| Crystal | Space group | Case | Method | Remark | Result |
|---|---|---|---|---|---|
| orthorhombic Nb12TaSb3 | #47 | neutral Sb(Nb) center (site 2 of 5), 32-atom cell, chemical potentials of the pure elements | N12 | doubtful: it includes the strain energy of another functional's geometry | formation energy 1.3 eV |
| Lu2Zr2O7 | C2/m | - | HSE06 | - | shortest interatomic distance 1.936 Å |
| monoclinic PtLa6Se5 | #12 | (010)-oriented surface, 12.8-Å-thick slab | r²SCAN | - | surface energy σ 0.9 J/m^2 |
| monoclinic Cu2AuAgF12 | #5 | - | vdW-DF2 | doubtful: it includes the strain energy of another functional's geometry | ΔEf -1.3 eV per atom |
| ZrPdSn | Pnma | (010) surface, 9.0 Å film | r²SCAN | doubtful: it includes the strain energy of another functional's geometry | surface energy σ 1.5 J/m^2 |
| YNbIr2Sb2 | Pmn21 | (010) surface, 9.0 Å film | TASK | - | E_vac − E_VBM 2.8 eV |
| chalcopyrite AlCuS2 | - | substitutional vanadium impurity at the Al site, 1-in-8 replacement | PBEsol | - | total spin magnetic moment of the cell 2 μB; maximum spin magnetic moment on a single atom 1.677 μB |
| tetragonal ordered RuGe0.25Si0.75 | #123 | In(Ge) center, 1-in-4 replacement | BEEF-vdW | doubtful: it includes the strain energy of another functional's geometry | ΔE_sub 1.0 eV |
| monoclinic AlHg2CuTe3Se | #7 | - | HSE06 | doubtful: it includes the strain energy of another functional's geometry | E_mix (ref. CuHg2AlTe4 and CuHg2AlSe4, both Pmn21) 11.90 meV per atom |
| tetragonal SnZr2 | #129 | (100)-oriented surface, 4.1-Å-thick slab | MACE-MPA-0 (machine-learned potential) | - | surface energy σ 1.4 J/m^2 |
| rhombohedral SrBaSbI | #160 | Ge(Sb) center, 1-in-7 replacement | mTASK | - | total spin magnetic moment of the cell 1 μB; maximum spin magnetic moment on a single atom 0.343 μB |
| monoclinic ordered In0.5Al0.5As0.5P0.25Sb0.25 | #8 | - | r2SCAN+SOC | - | calculated bandgap energy 0.5 eV |